Simulation summary

alpha-Al2O3 (R-3c), C on O's site next to Zr on Al's site, charge 0, spin 1/2, about C1 symmetry by PBEsol on HSE06 geometries -> total net spin on aluminum atoms 0.03 electrons, total net spin on carbon atoms 0.69 electrons, total net spin on oxygen atoms 0.20 electrons, total net spin on zirconium atoms 0.08 electrons